Calculated properties

At the DFT-HSE06 level, a neutral Zn vacancy (site 1 of 3) in Ba4Zn3Ge in Pmm2 (32-atom cell, from the pure elements) (remark: doubtful: it includes the strain energy of another functional's geometry) shows an E_f of 0.65 eV. At the DFT-PBEsol level, neutral phosphorus on the arsenic site (P_As) in orthorhombic ordered In0.25Al0.75P0.75As0.25 in Pmm2, #25 (64-atom cell, from the pure elements) shows an E_f of -0.27 eV. At the DFT-PBEsol level, a neutral Sn vacancy (next to 12 Pd) in Pd7Au6Sn3 in P4/mmm (32-atom cell, from the pure elements) shows an E_f of 3.23 eV. At the MS-PBEl level, a neutral vacant nickel site (Va_Ni) (site 1 of 3) in orthorhombic CoNi3Cu2Al6 in Amm2, #38 (24-atom cell, from the pure elements) (remark: doubtful: it includes the strain energy of another functional's geometry) shows an E_f of 1.40 eV. At the r²SCAN+SOC level, a neutral hydrogen interstitial defect (H_i) in monoclinic Y8P3S4 in C2/m, #12 (30-atom cell, from the pure elements) shows an E_f of -0.45 eV. At the PET-OMat-S (machine-learned potential) level, a neutral vacant phosphorus site (Va_P) (next to 2 Ga and 2 In) in monoclinic ordered In0.75Ga0.25P0.5Sb0.5 in Pm, #6 (32-atom cell, from the pure elements) shows an E_f of 1.03 eV. According to vdW-DF3-opt2, neutral silver on the palladium site (Ag_Pd) in rhombohedral Ca2Pd3Ag in R-3m, #166 (24-atom cell, from the pure elements) (remark: doubtful: it includes the strain energy of another functional's geometry) has an E_f of 0.53 eV. According to MACE-MPA-0 (machine-learned potential), a neutral vacant yttrium site (Va_Y) in trigonal La2YO3 in P-3m1, #164 (24-atom cell, from the pure elements) has an E_f of 1.68 eV.